crystal & symmetry & case & theory & remark & result \\
\hline
Hg$_{2}$CdZnSe$_{4}$ & P$\bar{4}$2m, #111 & - & hybrid DFT (HSE06) & - & calculated band gap 0.79 eV \\
GeI$_{2}$Br$_{2}$ & F$\bar{4}$3m, #216 & - & r2SCAN+rVV10 & - & magnetic moment 0.00 μB per atom \\
Cu$_{2}$NiTiO$_{4}$ & P2/m, #10 & - & r2SCAN+U & - & shear modulus 53 GPa; Young's modulus 142 GPa \\
KIn2As2 & R-3m & - & vdW-DF3-opt2 & - & calculated band gap 0.00 eV \\
ZrTiRu$_{2}$Rh$_{2}$Al$_{2}$ & R$\bar{3}$m, #166 & - & hybrid DFT (HSE06) & - & magnetic moment 0.00 μB per atom \\
Lu$_{2}$SbSe & R$\bar{3}$m, #166 & - & r2SCAN+rVV10 & - & magnetic moment 0.00 μB per atom \\
Mg5V6O10F2 & P4/mmm & - & r2SCAN+U & - & volume 10.1 Å³ per atom \\
Be2Si3CN4 & I-4m2 & - & hybrid DFT (HSE06) & - & formation energy -1.07 eV per atom \\
In$_{6}$Ga & P4/mmm, #123 & - & DFT (r2SCAN) & - & ratio of the second-greatest to the greatest of the three principal plasma energies 1; share of sunlight that a flat surface absorbs 12 %; transmittance of daylight through a film 10 nm thick 14 %; plasmonic quality −ε1/ε2 at 633 nm 2.18; reflectance at 633 nm 88 %; contrast of the reflectance between polarisations at 633 nm 3 points \\
Pd$_{2}$TiO$_{6}$ & C2/m, #12 & - & DFT (r2SCAN) & - & formation energy -1.39 eV per atom \\
SnSi$_{2}$N$_{2}$ & Cmc2$_{1}$, #36 & temperature: 300 & hybrid DFT (HSE06) & - & lattice thermal conductivity in its best direction at 300 K by the Boltzmann equation in HSE06 61.35 W/(m K); mean lattice thermal conductivity with one isotope of each element at 300 K by the Boltzmann equation in HSE06 51.18 W/(m K); share of the heat-carrying phonons' scattering that is by four-phonon collisions at 300 K by the Boltzmann equation in HSE06 4.0 %; free path beyond which half of the heat is carried at 300 K by the Boltzmann equation in HSE06 252.0 nm; lattice thermal conductivity along a at 300 K by the Boltzmann equation in HSE06 35.53 W/(m K); lattice thermal conductivity along b at 300 K by the Boltzmann equation in HSE06 45.15 W/(m K) \\
Ni$_{3}$PdO$_{8}$ & R$\bar{3}$m, #166 & (10$\bar{1}$1)-oriented surface, treated as non-magnetic & DFT (r2SCAN) & may be polar & surface energy 1.94 J/m² \\
CsCl-type MgRh & Pm$\bar{3}$m, #221 & - & DFT (r2SCAN) & - & phonon-limited resistivity at 300 K along the best direction in r2SCAN 4.39 μΩ cm; ratio of the highest to the lowest resistivity by direction in r2SCAN 1.00; phonon-limited resistivity at 77 K by Ziman's formula in r2SCAN 0.77 μΩ cm; rise of the phonon-limited resistivity with temperature at 300 K 0.357 % per K; Drude lifetime of the electrons at 300 K in r2SCAN 21.5 fs; plasma energy in r2SCAN 7.21 eV \\
Mg$_{2}$SnGeP$_{4}$ & I$\bar{4}$, #82 & - & DFT (r2SCAN) & - & electronic permittivity by r2SCAN 8.27 \\
KBa$_{2}$SiO$_{4}$F & I4/mcm, #140 & - & DFT (r2SCAN) & - & formation energy -3.15 eV per atom \\
MgNiO$_{2}$ & R$\bar{3}$m, #166 & temperature: 300 & Boltzmann equation in PET-OMat, on a structure that the potential relaxed and DFT didn't & - & mean lattice thermal conductivity at 300 K by the Boltzmann equation in a learned potential 21.21 W/(m K); lattice thermal conductivity in its best direction at 300 K by the Boltzmann equation in a learned potential 22.34 W/(m K); lattice thermal conductivity in its worst direction at 300 K by the Boltzmann equation in a learned potential 18.93 W/(m K); ratio of the best direction's lattice thermal conductivity to the worst's at 300 K by the Boltzmann equation in a learned potential 1.18; mean lattice thermal conductivity with one isotope of each element at 300 K by the Boltzmann equation in a learned potential 22.24 W/(m K); mean width of the phonons, as a share of their frequency, at 300 K by the Boltzmann equation in a learned potential 1.31 % \\
K$_{3}$Bi$_{3}$Ti$_{4}$V$_{2}$O$_{18}$ & P2, #3 & - & DFT (r2SCAN) & - & density 5.57 g/cm³; energy above competing phases 38 meV/atom; cohesive energy 5.50 eV/atom \\
ScW$_{2}$C$_{3}$ & P6$_{3}$/mmc, #194 & - & DFT-PBEsol & - & formation energy -0.15 eV per atom \\
La$_{2}$IrO$_{6}$ & P2$_{1}$/c, #14 & - & DFT (r2SCAN) & - & shear modulus 38 GPa; Young's modulus 99 GPa \\
Zn5SeS4 & I-4m2 & (100) surface & DFT (r2SCAN) & - & surface energy 0.51 J/m² \\
CsCuO$_{2}$F$_{4}$ & C2/m, #12 & - & r2SCAN+rVV10 & - & magnetic moment 0.00 μB per atom \\
La$_{2}$Cu$_{2}$O$_{5}$ & Pnma, #62 & - & r2SCAN+U & the magnetic order is undecided & largest atomic moment 0.62 μB; magnetisation 0.00 T; lead of parallel spins over the best other order -83 meV per magnetic atom \\
Ca$_{2}$YTe$_{3}$ & P$\bar{3}$m1, #164 & - & DFT (r2SCAN) & - & magnetic moment 0.00 μB per atom \\
MgAl2SiP4 & I-42m & - & r2SCAN+rVV10 & - & formation energy -0.62 eV per atom \\
SrNi4P12 & Im-3 & - & DFT (r2SCAN) & - & shear modulus 89 GPa; Young's modulus 215 GPa \\
Co$_{5}$Pt & Cmmm, #65 & - & DFT (r2SCAN) & - & shear modulus 105 GPa; Young's modulus 270 GPa \\
BaSrV$_{2}$O$_{6}$ & P6$_{3}$/mmc, #194 & - & DFT (r2SCAN) & - & width of the clear window above the lowest plasmon 0.00 eV; width of the hyperbolic range of photon energy 0.00 eV; chroma C* 15; lightness L* 42; redness a* -3; yellowness b* -14 \\
LuAu$_{3}$O$_{6}$ & C2/m, #12 & temperature: 900, bands: hse06, carriers: electrons, doping: 19 & perturbation theory (r2SCAN) & - & electronic permittivity, as AMSET was given it 6.4 \\
chalcopyrite GaAlP$_{2}$ & - & (102)-oriented surface & DFT (r2SCAN) & - & ionization energy 5.78 eV \\
SrLaAlSiO6 & F-43m, no. 216 & (211)-oriented surface, alternative slab cut & DFT (r2SCAN) & may be polar & surface energy 2.52 J/m² \\
MnSiP$_{5}$ & Cm, #8 & - & DFT (r2SCAN) & - & strongest infrared line 345 cm⁻¹; strength of the strongest infrared line 1499 km/mol per formula unit; strength per volume of all the infrared lines 38.37 km/mol per Å³; share of the strongest infrared line in the strength of all 37 %; highest vibration at Γ, without the longitudinal shift 531 cm⁻¹ \\
ScSbO$_{4}$ & P2/c, #13 & - & r2SCAN, Reuss's bound at 300 K & - & Reuss bulk modulus at 300 K by r2SCAN 176.7 GPa \\